Simulation summary

Task: estimate the PBEsol on HSE06 geometries result for a vacant hafnium site in tetragonal HfO₄Si (I4₁/amd) (charge -3, spin 1/2, about Cs symmetry, nucleus: Hf with 8 O at 2.11 to 2.26 Å, 4.56 Å from the atom with the most spin) (remark: this charge is never the stable one).
Answer: atomic spin population (Voronoi partitioning) -0.001 electrons

Task: estimate the ωB97M-V//PBE0-D3(BJ) result for the gas-phase reaction MoEt5 → MoHEt4 + C2H4 (remark: not checked against measurements).
Answer: enthalpy change of the reaction at 298 K 78.9 kJ/mol, reaction free energy at 298 K and 1 bar 27 kJ/mol, reaction free energy at 500 K and 1 bar -9 kJ/mol and reaction free energy at 700 K and 1 bar -43 kJ/mol

Task: estimate the PBEsol on HSE06 geometries result for lanthanum substituting for hafnium neighboring hydrogen in an interstitial position in baddeleyite-type HfO₂ (charge -1, spin 1/2, about C1 symmetry, nucleus: Hf with 7 O at 2.07 to 2.27 Å, 3.15 Å from the atom with the most spin) (remark: hardly checked against measurements for such a metal; this charge is never the stable one; the orbital term is left out, and may be large; the isotropic part lacks core polarization).
Answer: isotropic hyperfine coupling constant of ¹⁷⁷Hf -11.5 MHz and ¹⁷⁷Hf anisotropic hyperfine parameter b (A∥ = a + 2b) 6.13 MHz

Task: estimate the r2SCAN+rVV10 result for MeSO3H adsorbed on amorphous SiO2 with 4.1 F per nm² (not dissociated, surface concentration 0.69E14 cm-2) (remark: one small patch, and a learned potential made the glass; the surface is metastable, as it has a lower form).
Answer: closest H···O hydrogen-bonding contact from adsorbate O-H to the acceptor O 1.84 Å, largest change in O-H bond length on adsorption 0.014 Å and largest change in S-O bond length on adsorption -0.012 Å

Task: estimate the ωB97M-V//ωB97X-D3(BJ) result for the negative-ion formation pathway Sr(O₂CH) + e⁻ → O₂CH⁻ + Sr in the gas phase (remark: not checked against measurements).
Answer: thermodynamic threshold energy at 0 K 1.16 eV

Task: estimate the PBEsol + transition-state theory with r2SCAN vibrations result for orthorhombic Al₃Ni₅ (Cmmm) (exact stoichiometry, axes chosen so that b > a) (remark: the same calculation in r2SCAN missed its lab check on diffusion in compounds; a lower path may exist).
Answer: activation energy for net-transport (not tracer) diffusion of Ni along the b axis at 300 °C 2.41 eV, log10 of the mass-transport (non-tracer) diffusion coefficient of Ni along the b axis in cm²/s at 100 °C -34.1, log10 of the mass-transport (non-tracer) diffusion coefficient of Ni along the b axis in cm²/s at 300 °C -22.7 and log10 of the mass-transport (non-tracer) diffusion coefficient of Ni along the b axis in cm²/s at 400 °C -19.6

Q: What does DFT-LDA give for titanium-doped, cation-deficient Al₀.₆₇Sc₀.₃₃N, hexagonal BN-like polymorph with planarity enforced, 6.25% dopant and 2.08% compensating vacancies on cation sites (zero pressure, one Al₂₈Sc₁₆Ti₃N₄₈ SQS) (remark: not checked against measurements)?
A: The unit-cell edge length a is 3.423 Å and the lattice constant c is 4.234 Å.

Task: estimate the rev-vdW-DF2 with HSE06 band edges result for tantalum substituting for tungsten in monoclinic O₃W (P2₁/c) (chemical potentials referenced to the elemental phases) (remark: not checked against measurements).
Answer: defect formation energy with E_F halfway between the VBM and CBM -0.84 eV and q minimizing the formation energy E_f(q) at E_F = E_g/2 above the VBM -1 e

Task: estimate the transition-state theory on rev-vdW-DF2//r2SCAN+rVV10 result for the reaction Mo(PhEt)2 → C16H19Mo* + H* (by C-H scission; Mo(PhEt)2 = bis(ethylbenzene)molybdenum) at a full inhibitor layer of acetic acid (bound by AcOH → C2H3O* + O* + ½ H2; 3.9 per nm²), less one molecule per cell, on bare Mo(110) slab (at a gas pressure of 10 Pa, in a 1.54 nm² simulation cell) (remark: not checked against measurements; an unconfirmed saddle; the adsorbed precursor is ionized, so this holds only at about one per cell; the inhibitors move aside, over an unknown barrier; with estimated vibrations).
Answer: Arrhenius activation energy of the reaction from the adsorbed state at 250 °C 0.15 eV and common logarithm of the forward reaction rate coefficient (per second, from the adsorbed state) at 250 °C 11.0

Q: What does r2SCAN ΔSCF on r2SCAN+rVV10 geometries give for an O atom (in ClMoO2; bonded to Mo; accepting an H bond from S; one of 2 alike) of the adsorbed product of the step S-H* + MoO2Cl2 → S-MoO2Cl* + HCl on zinc-blende ZnS(110), with one H2S for each top Zn, a third of them split into SH and H (0.82 nm⁻² coverage) (remark: not checked against measurements; the surface is metastable, as it has a lower form; the product may have lower forms)?
A: The O 1s XPS shift due to initial-state effects, relative to Mo-bound O in MoO₂Cl₂ vapor is -1.11 eV.

Task: estimate the r2SCAN+rVV10 result for zinc in an interstitial position in 2H-Se₂W.
Answer: distance between Zn and its nearest neighbor Se in the 0 charge state 2.58 Å

Task: estimate the r2SCAN+rVV10 result for the reaction [C6H6N]* + WF6 → F* + [C6H6N]WF5 at a full inhibitor layer of aniline (bound by aniline → C6H6N* + ½ H2; 4.5 per nm²) on bare TiN(100) slab (slab cell with a surface area of 1.78 nm²) (remark: not checked against measurements; in the adsorbed product the ligand only bridges to the surface; other bonds change too).
Answer: reaction energy from the separated reactants to the adsorbed products -1.18 eV

Q: What does LAK on r2SCAN geometries give for a Ga atom (bonded to 4 O at 1.83 to 1.90 Å) in melt-quenched amorphous InGaZnO₄ (quench rate 270 K/ps) (non-defective cell, melt-quench realization 1) (remark: such values missed their lab check; a learned potential made the glass)?
A: The nuclear quadrupole coupling constant C_Q of ⁷¹Ga is 30.3 MHz.

Q: What does a collision-limit estimate on ωB97M-V//PBE0-D3(BJ) give for the gas-phase reaction ZrCl3(OtBu) → ZrCl3 + OtBu (remark: not checked against measurements)?
A: The maximum possible log10 k∞ at 200 °C, k∞ in s⁻¹ is -35.8, the maximum possible log10 k∞ at 300 °C, k∞ in s⁻¹ is -26.2 and the maximum possible log10 k∞ at 400 °C, k∞ in s⁻¹ is -19.5.

Q: What does PBEsol on HSE06 geometries give for interstitial F next to interstitial H in monoclinic ZrO2 (P21/c) (charge -1, spin 1/2, about C1 symmetry, nucleus: Zr with 7 O at 2.06 to 2.23 Å, 3.42 Å from the atom with the most spin) (remark: hardly checked against measurements for such a metal; this charge is never the stable one; the orbital term is left out, and may be large; the isotropic part lacks core polarization)?
A: The ⁹¹Zr anisotropic hyperfine coupling constant b (A∥ = a + 2b) is 1.33 MHz.

Q: What does scalar-relativistic r2SCAN give for a free pair of neutral potassium and krypton atoms (Φ = V/V_C, with V_C the bare-nucleus Coulomb repulsion, lowest electronic state found) (remark: not checked against measurements)?
A: The screening function of the repulsive pair potential at 2 Å is 0.00114, the screening function of the repulsive pair potential at 2.2 Å is 0.000645, the screening function of the repulsive pair potential at 2.4 Å is 0.000357, the screening function of the repulsive pair potential at 2.6 Å is 0.000196, the screening function of the repulsive pair potential at 2.8 Å is 0.000108 and the screening function of the repulsive pair potential at 3 Å is 6.11e-05.